Simulation summary

densified amorphous SiO2, reaction Si-O + H2 → Si-H + H-O of one molecule with one Si-O bond, at one 1.65 Å bond picked for a low transition state, with the attacked Si bonded to 4 O, and the leaving O to 2 Si at an angle of 123° to the bond, at the transition state | r2SCAN+rVV10 (remark: the glass is a bond-switching model) | imaginary wavenumber with the rest of the glass held still: 1127 cm-1 | distance from the attacked Si to the leaving O: 1.88 Å | distance from the attacked Si to the molecule's attacking H: 1.66 Å | distance from the molecule's attacking H to the transferred H: 1.00 Å | distance from the leaving O to the transferred H: 1.24 Å